- V2Cu3 (I4/mmm): MACE-MPA-0 (machine-learned potential) elastic constant C11 222.7 GPa, elastic constant C12 61.05 GPa, elastic constant C13 109.3 GPa, elastic constant C33 167.4 GPa, elastic constant C44 96.15 GPa
- Mg$_{2}$RuIn$_{3}$ (#166): SevenNet-0 (machine-learned potential) (remark: doubtful: it relaxed to a cell whose proportions differ from the given one's by over 8%) elastic constant C11 65.27 GPa, elastic constant C12 61.01 GPa, elastic constant C13 72.25 GPa, elastic constant C33 153.8 GPa, elastic constant C44 26.00 GPa, highest zone-centre vibration of the computed cell 283.4 cm⁻¹
- VAgSi$_{2}$ (#123): PET-OMAD-S (machine-learned potential) (remark: doubtful: the cell is unstable against strain in DFT) elastic constant C11 254.5 GPa, elastic constant C12 78.56 GPa, elastic constant C13 83.52 GPa, elastic constant C33 199.2 GPa, elastic constant C44 -73.28 GPa
- KRbLiVTe$_{4}$ (#82): PET-MAD-S 1.6+D3(BJ) (machine-learned potential) (remark: doubtful: the cell is unstable against strain in DFT) elastic constant C11 34.15 GPa, elastic constant C12 12.80 GPa, elastic constant C13 9.60 GPa, elastic constant C33 21.60 GPa, elastic constant C44 4.50 GPa
- Mg$_{2}$SnZn$_{2}$O$_{5}$ (#160): MACE-MPA-0 (machine-learned potential) elastic constant C11 110.9 GPa, elastic constant C12 116.0 GPa, elastic constant C13 49.07 GPa, elastic constant C33 199.2 GPa, elastic constant C44 -67.04 GPa
- Ti$_{3}$Pt (#194): DFT (PBEsol) (remark: doubtful: the cell is unstable against strain in DFT) elastic constant C11 70.44 GPa, elastic constant C12 325.3 GPa, elastic constant C13 109.5 GPa, elastic constant C33 249.9 GPa, elastic constant C44 24.99 GPa
- Ag5F4Br (I4/m): PET-MAD-S 1.6 (machine-learned potential) elastic constant C11 77.65 GPa, elastic constant C12 68.57 GPa, elastic constant C13 35.94 GPa, elastic constant C33 78.06 GPa, elastic constant C44 -4.75 GPa
- Si$_{6}$MoWCo$_{4}$ (#139): PET-OMat-S (machine-learned potential) (remark: doubtful: the cell is unstable against strain in DFT) elastic constant C11 242.0 GPa, elastic constant C12 160.5 GPa, elastic constant C13 171.0 GPa, elastic constant C33 303.5 GPa, elastic constant C44 73.40 GPa
- Ta2VC (P63/mmc): PET-OMat-S (machine-learned potential) elastic constant C11 242.6 GPa, elastic constant C12 265.6 GPa, elastic constant C13 113.0 GPa, elastic constant C33 326.0 GPa, elastic constant C44 27.15 GPa
- SrPdCd$_{4}$ (#216): DFT (PBEsol) (remark: doubtful: the cell is unstable against strain in DFT) elastic constant C11 96.02 GPa, elastic constant C12 49.26 GPa, elastic constant C44 -23.63 GPa
- K$_{2}$CdSiSe$_{4}$ (#121): PET-OMAD-S (machine-learned potential) (remark: doubtful: the cell is unstable against strain in DFT) elastic constant C11 32.07 GPa, elastic constant C12 29.09 GPa, elastic constant C13 21.29 GPa, elastic constant C33 62.99 GPa, elastic constant C44 -21.78 GPa
- Hf$_{3}$TaAs (#221): MACE-MPA-0 (machine-learned potential) elastic constant C11 268.4 GPa, elastic constant C12 62.09 GPa, elastic constant C44 0.29 GPa